Calculations on the transition state of the gas-phase protolysis Mo((CH3)3CN)2(N(CH3)2)2 + CH3CH(CH3)OH → Mo(CH3CH(CH3)O)((CH3)3CN)2(N(CH3)2) + HN(CH3)2 (singlet path) with ωB97X-D3(BJ) yield a d(Mo–N) of the breaking bond of 2.17 angstrom, a bond order (Mayer) of the Mo–N bond undergoing cleavage of 0.57, a d(H–O) of the breaking bond of 1.10 angstrom, a bond order (Mayer) of the H–O bond undergoing cleavage of 0.65, a r(Mo–O) for the bond being formed of 2.30 angstrom and a Mayer bond order of the forming Mo-O bond of 0.41.
With ωB97X-D3(BJ), we obtain for the reactant complex of the gas-phase oxygen transfer MoCp(CO)(NO) + N2O → MoOCp(CO)(NO) + N2 (multiplicity: singlet) an additional inter-reactant Mo–N bond distance of 2.12 angstrom, a bond order (Mayer) of the additional Mo···N bonding interaction between the reactants of 0.28 and a net Hirshfeld charge on the first reactant moiety of -0.05 e.